First-principles data

Compound; Space group; Case; Method; Result
LiAg3O2; Ibam; +2.25% shear strain between [010] and [001]; DFT (PBEsol); "⟨dNN⟩ 2.048 Å; minimum first-shell distance around Ag 2.091 Å; longest Ag–neighbour distance in the first coordination sphere 2.115 Å"
MnRuCo2Pt2Ni2; P4/mmm; -3.6% biaxial strain in the (001) plane; DFT (PBE); out-of-plane strain ε⊥ for the (001) orientation 4.406 %